DFT results

Ga<sub>8</sub>Pd<sub>16</sub>TiZr<sub>7</sub> (Fm-3m)
functional: r²SCAN
density: 9.38 g/cm3
energy relative to the most stable decomposition products: 47 meV per atom
cohesion energy: 4.88 eV per atom
total DOS at the Fermi energy: 0.67 per eV per atom

LiNbO3-type magnesium metastannate
functional: r²SCAN
formation energy per atom: -2.31 eV per atom